First-principles data

formula  symmetry  system  method  remark  result
a-Si<sub>3</sub>N<sub>4</sub> surface at coverages of 4.3 nm⁻² for NH<sub>2</sub> and 4.3 nm⁻² for NH  -  etch step (*N)3SiF + HF(g) + H2O(g) → (*N)2SiF2 + *NH + H2O(g) (HF breaking the Si-N back bond, with H2O as the proton's relay), reacting Si: initial d(Si-F) = 1.61 Å, d(Si-N) = 1.74, 1.74, 1.75 Å, 1.74 Å bond broken, 1.16 nm² supercell  r2SCAN+rVV10  this method missed its lab check on barriers; a lower path may exist; its edge-sharing tetrahedra may be unusually reactive; one patch of a glass that a learned potential made; one site of one small amorphous model; the surface is metastable, as it has a lower form  barrier height ΔE‡ above the adsorbed pre-reaction complex 1.94 eV; E<sub>TS</sub> (relative to separated reactants) 0.60 eV; backward barrier from the surface-bound products 2.50 eV
O vacancy with added 2 H near the interface of orthorhombic Hf0.5Zr0.5O2(100) on amorphous SiO2  -  at a depth of 0.3 Å in orthorhombic Hf<sub>0.5</sub>Zr<sub>0.5</sub>O<sub>2</sub>, measured from interface 1  HSE06  one site in one model; a metastable level; the passivant doesn't stay bonded at the defect; this method missed its lab check  trap level E<sub>t</sub>(+4/+3) referenced to E<sub>V</sub> of orthorhombic Hf<sub>0.5</sub>Zr<sub>0.5</sub>O<sub>2</sub> 4.15 eV; trap level E<sub>t</sub>(+3/+2) referenced to E<sub>V</sub> of orthorhombic Hf<sub>0.5</sub>Zr<sub>0.5</sub>O<sub>2</sub> 1.47 eV
rock salt GaN with Zn on 8.33% of the cation sites and Si on 8.33% of the cation sites  -  stress-free, one quasi-random Ga40Zn4Si4N48 cell  PBEsol  not checked against measurements  a 4.205 angstrom
amorphous SiO2 of low density  -  one triplet O2 molecule, at one cell's bottleneck, in a ring of 8 Si and 8 O atoms, centred 2.37 Å from the nearest atom of the undisturbed glass, closest contact O to O 2.59 Å  transition-state theory on r2SCAN+rVV10  not checked against measurements; the glass is a bond-switching model; the search can miss sites where the gas takes an electron or reacts; uncertain by an order of magnitude or more; a real film may be far more permeable  common logarithm of that cell's permeation coefficient in mol/(m s Pa) for a dilute gas at 25 °C -20.3; common logarithm of that cell's permeation coefficient in mol/(m s Pa) for a dilute gas at 200 °C -18.4; common logarithm of that cell's permeation coefficient in mol/(m s Pa) for a dilute gas at 400 °C -17.3; common logarithm of that cell's permeation coefficient in mol/(m s Pa) for a dilute gas at 900 °C -16.1
gaseous Ru(Me-amd)2  -  name: bis(N,N'-dimethylacetamidinato)ruthenium  PBE0-D3(BJ)//ωB97X-D3(BJ)  not checked against measurements; more diffuse functions might bind the anion more  first VDE of the corresponding monoanion 0.25 eV
surface step H<sub>2</sub>O* + I* → HI* + OH* on the (110) face of tungsten  -  -  harmonic transition-state theory on optB88-vdW//rev-vdW-DF2  the same calculation in rev-vdW-DF2 missed its lab check on barriers  log10 of the forward rate coefficient in s⁻¹ per surface site at 200 °C, for unit coverages of the reactants 0.9; log10 of the forward rate coefficient in s⁻¹ per surface site at 300 °C, for unit coverages of the reactants 2.8; log10 of the forward rate coefficient in s⁻¹ per surface site at 400 °C, for unit coverages of the reactants 4.2; log10(k<sub>rev</sub>/s⁻¹) at 300 °C, per site at unit coverages 11.7
OH-terminated amorphous Al<sub>2</sub>O<sub>3</sub> (7.2 OH nm⁻²)  -  reaction [C6H6N]* + GaMe3 → Me* + [C6H6N]GaMe2 (GaMe3 = trimethylgallium) at a full inhibitor layer of aniline (bound by aniline + OH* → C6H6N* + H2O; 4.5 per nm²), less one molecule per cell,, 1.11 nm² slab cell, gas phase at 10 Pa  transition-state theory on rev-vdW-DF2//r2SCAN+rVV10  not checked against measurements; an unconfirmed saddle; one patch of a glass that a learned potential made; the slab has a lower form; with estimated vibrations  log10 of the rate constant from the adsorbed state in s⁻¹ at 250 °C -3.1
gas-phase dissociative electron attachment e⁻ + CF3CH=CHCF3 → CF3CHCH⁻ + CF3  -  parent molecule: (E)-1,1,1,4,4,4-hexafluoro-2-butene  PBE0-D3(BJ)//ωB97X-D3(BJ)  not checked against measurements  E<sub>th</sub> (thermochemical, 0 K) 3.03 eV
bare (001) surface of monoclinic HfO<sub>2</sub>  -  F atom (in F5W; bonded to W, and to Hf of the surface; F-W 1.93 Å, F-surface Hf 2.39 Å) of reacted WF6 (split into F5OW (with O from the slab, on Hf) and F (on Hf)), θ = 0.95 nm⁻²  r2SCAN ΔSCF on r2SCAN+rVV10 geometries  its lab check passed, but had no case like this; the surface is metastable, as it has a lower form; other products may be lower  F 1s XPS binding energy referred to the vacuum level of the surface before adsorption and calibrated to a single measured peak 692.42 eV
aqueous half-reaction [MoOF(OH)2(H2O)2] + e⁻ ⇌ [MoF(OH)4(H2O)]⁻  -  -  ωB97M-V/C-PCM//B3LYP-D4 with no outer waters and a literature proton hydration energy  the same calculation in ωB97M-V/SMD missed its lab check  standard reduction potential vs. SHE -0.62 V
gaseous Ir(NH2)2⁻  -  singlet, anion of: diamidoiridium  B2GP-PLYP-D3(BJ)//ωB97X-D3(BJ)  spin-contaminated  E(triplet) − E(singlet) 0.35 eV
hexagonal ruthenium metal  P6<sub>3</sub>/mmc, #194  selenium on a ruthenium site at an I2-type (0001) stacking fault  RPBE on r2SCAN geometries  not checked against measurements; the reference site may not be converged  segregation energy at the site closest to the fault plane (negative = bound) -0.688 eV
gas-phase reaction B(NEt2)3 → B(NEt2)2 + NEt2  -  -  a collision-limit estimate on ωB97M-V//PBE0-D3(BJ)  not checked against measurements  maximum possible log10 k∞ at 200 °C, k∞ in s⁻¹ -28.7; maximum possible log10 k∞ at 300 °C, k∞ in s⁻¹ -19.8; maximum possible log10 k∞ at 400 °C, k∞ in s⁻¹ -13.5
clean TiN(100) surface  -  ordered monolayer of the amine C12H27N (R-NH2 → RNH2*, R = dodecyl)  rev-vdW-DF2  this kind of calculation missed its lab check  SAM packing density with the lowest energy per adsorbate (3.2 vs 3.74 vs 4.48) 3.20 molecules/nm²
formation of surface-bound AlCl2 and acac fragments from Al(acac)Cl2 adsorbed on the Al/Rh-terminated (110) facet of RhAl  -  acac: acetylacetonate  harmonic transition-state theory on optB88-vdW//rev-vdW-DF2  the same calculation in rev-vdW-DF2 missed its lab check on barriers; DFT didn't follow the whole path  log10(k<sub>1</sub>/s⁻¹), forward step, T = 200 °C 1.1; log10(k<sub>1</sub>/s⁻¹), forward step, T = 300 °C 3.7; log10(k<sub>1</sub>/s⁻¹), forward step, T = 400 °C 5.6; log10(k<sub>rev</sub>/s⁻¹) at 300 °C, per site at unit coverages 8.5; base-10 logarithm of the reactive sticking coefficient at 300 °C -2.4
amorphous 1:2:1 indium-gallium-zinc oxide  -  O atom (bonded to 2 In and 2 Ga; 3.22 Å from the defect) at interstitial H (charge -1; as a hydroxyl; nearest metals Ga at 2.4 Å, In at 2.5 Å, Ga at 2.8 Å, Ga at 2.9 Å and In at 3.0 Å)  r2SCAN  not checked against measurements; a learned potential made the glass; it may ionize in a larger cell; metals trap two of the electrons, and in HSE06 such forms are almost never as stable as charge +1; includes a lasting rearrangement of the glass; without the cell's charged background, about 0.2 eV higher per unit of positive charge; with the core hole its sign may differ  O 1s XPS binding energy shift (initial-state approximation) referenced to the mean of all O sites in the defect-free film -0.14 eV; O 1s BE shift (initial state only, same atom, defective minus pristine) 0.13 eV